amorphous InGaZnO4 of low density (4.75 g/cm³), Ga atom (bonded to 4 O; 3.98 Å from the defect) at interstitial H (charge +1; as a hydroxyl; nearest metals Ga at 2.5 Å, Ga at 2.5 Å, Zn at 2.6 Å, In at 2.9 Å and In at 3.2 Å) by DFT-r2SCAN (remark: such values missed their lab check; a learned potential made the glass; the structure isn't a minimum in HSE06) -> gallium-71 quadrupolar coupling C_Q 7.9 MHz, quadrupole asymmetry parameter η 0.21
amorphous Ga-Zn oxide (Ga:Zn = 1:1), Ga atom (bonded to 4 O; to 5 O without the defect; 3.71 Å from the defect) at an O vacancy (charge +2; the missing O was bonded to 1 Ga and 3 Zn; nearest metals Zn at 2.0 Å, Zn at 2.3 Å, Zn at 2.5 Å, Ga at 3.2 Å and Ga at 3.2 Å) by DFT-r2SCAN (remark: such values missed their lab check; a learned potential made the glass; includes a lasting rearrangement of the glass) -> gallium-71 quadrupolar coupling C_Q -28.1 MHz, quadrupole asymmetry parameter η 0.30
amorphous In-Ga-Zn oxide (In:Ga:Zn = 1:2:1), Ga atom (bonded to 5 O at 1.85 to 1.98 Å), defect-free, quenched sample 3 by r2SCAN with semicore states (remark: such values missed their lab check; a learned potential made the glass; the sign means little, as η is near 1) -> gallium-71 quadrupolar coupling C_Q 13.1 MHz
amorphous oxide of Ga and Zn in the atomic ratio 2:1, Ga atom (bonded to 5 O at 1.87 to 2.04 Å), defect-free, quenched sample 2 by r2SCAN with semicore states (remark: such values missed their lab check; a learned potential made the glass) -> gallium-71 quadrupolar coupling C_Q 10.6 MHz